Simulation summary

Task: estimate the r2SCAN on r2SCAN+rVV10 geometries result for a slab model of the monoclinic HfO2 (-111) surface (P21/c, free-standing, 6 cation layers) (bare, doped with 1 Zr for Hf per 44 Å² cell, dopants in the outermost cation layer) (remark: not checked against measurements).
Answer: solution energy (taking up monoclinic ZrO2 and giving off monoclinic HfO2) -0.143 eV per Zr and doping-induced shift of the dopant-side vacuum level relative to the far-side vacuum level -0.05 eV